When PtNb$_{2}$ in P4/nmm is calculated with HSE06, the ΔE$_{f}$ is -0.48 eV atom⁻¹.